Co2RhIr2 [P-3m1] by DFT (r2SCAN) => maximum ρλ over the transport axes 9.34 ×10⁻¹⁶ Ω m², current spin polarisation P 11 %
V7Au [Pm-3] by DFT (r2SCAN) => interband part of Im ε(ω) at a photon energy of 3 eV 19, interband part of Im ε(ω) at a photon energy of 5 eV 7.6
ScRhCu4 [F-43m, No. 216] by DFT (r2SCAN) => g(E_F) 0.61 per eV per atom
TlHgO(PO4) [C2/c, No. 15] by DFT (r2SCAN) => energy separation between the two highest valence bands 0.21 eV
Ru4Rh4Pt [I4/mmm, No. 139] by DFT (r2SCAN) => σ_abs/V for a small spherical nanoparticle in water at λ = 400–700 nm 5.9 μm²/μm³, σ_abs/V for a small spherical nanoparticle in water at λ = 700–1350 nm 1.4 μm²/μm³
La2YAg2Al7 [R-3m, No. 166] by DFT (r2SCAN) => avg. Bader vol. (La) 23.1 Å3, avg. Bader vol. (Y) 17.8 Å3, avg. Bader vol. (Ag) 25.6 Å3, avg. Bader vol. (Al) 18.8 Å3
Ba2CuZn2P3 [P63/mmc, No. 194] by r²SCAN shifted to the HSE06 gap => ordinary refractive index at 589 nm 4.03, refractive index n in the crystallographic c direction at λ = 589 nm 3.83
C16H10FNOS [P-1, No. 2] by r²SCAN+rVV10 => volume 10.8 Å^3/atom
Zn2(SeO4)(TeO3) [P21, No. 4] by hybrid DFT (HSE06) => theoretical band gap 5.27 eV
Ba2MnB6O12 [R-3, No. 148] by r²SCAN+U shifted to the HSE06 gap => ordinary refractive index at 589 nm 1.73, refractive index n in the crystallographic c direction at λ = 589 nm 1.64
Ni2IrZn8 [C2/m, No. 12] by DFT (r2SCAN) => D(E_F) with spin-orbit interaction 0.27 per eV per atom, cohesive energy including spin-orbit coupling 2.68 eV per atom
Ba3Au4Sn2 [C2/m] by DFT (r2SCAN) => n(Sn 5p) per atom summed over filled states 3.6, normalized first moment of the occupied Sn 5p projected density of states about E_F -1.81 eV
Fe2RhSi [P4mm, No. 99] by DFT (r2SCAN) => smallest iron–iron separation d_min 2.43 Å, Fe–Si nearest-neighbor distance 2.43 Å, Rh–Si nearest-neighbor distance 2.49 Å
Ca5PdGa2 [I4/mcm, No. 140] by DFT (r2SCAN) => real part of the relative permittivity at 633 nm -8.1, imaginary part of the dielectric function at 633 nm 14
Ta3Br7 [Cmce, No. 64] by r²SCAN+rVV10 => m*_DOS,h 9.8 m₀, 300 K effective density of valence-band states N_V 7.7e+20 cm^-3, energy separation between the two highest valence bands 0.00 eV
TiPd6Au2 [C2/m, No. 12] by DFT (r2SCAN) => mean imaginary part of the interband dielectric function from 800 to 2500 nm 57